crystal & symmetry & case & method & remark & result \\
\hline
Pd3Au & Pm-3m & on the lattice of Cu3Au & r2SCAN & - & mean Fermi speed 3.724 10⁵ m/s \\
orthorhombic intermetallic FeCo$_{3}$ & Cmmm & -2.4% (001) biaxial strain & revTPSS & - & magnetization M 1.9 μB per atom \\
BiSbTe$_{3}$ & - & freestanding sheet, +3% in-plane biaxial strain & SevenNet-0 (machine-learned potential) & without LO-TO splitting & highest phonon wavenumber at q = 0 (without LO–TO splitting) 149 cm⁻¹ \\
Fe3TlTe3 & P63/m & +2.4% uniaxial strain along [0001] & CHGNet 0.3.0 (machine-learned potential) & - & strain-induced change in total energy 1.048 meV atom⁻¹; stress along the uniaxial loading direction (positive for tension) 0.397 GPa \\